Compound	Space group	Case	Theory	Remark	Result
MoMnFeAl	P4mm	Ti substituting for Mn, 1 in 8	DFT (PBEsol)	-	N(E) within ~0.4 eV of EF 0.751 states/eV per atom
palmierite-type Ba3Nb2O8	R-3m	Hf substituting for Ba (4-fold site), 1 in 6	EV93	-	total magnetic moment per cell 2.005 Bohr magnetons; largest local magnetic moment (spin contribution) 1.263 Bohr magnetons
Ti₅Mn₄Cu	P4/mmm, No. 123	-	PBEsol+DMFT	-	largest persistent d-electron local moment in the paramagnet 0.503 Bohr magnetons; largest instantaneous d-shell magnetic moment 1.977 Bohr magnetons; ratio of the quasiparticle effective mass to the band mass 1.328
PbC4O4	I41/amd	neutral C vacancy (2-fold site), 36-atom cell, from the pure elements	mBEEF	doubtful: it includes the strain energy of another functional's geometry	E_form 1.75 eV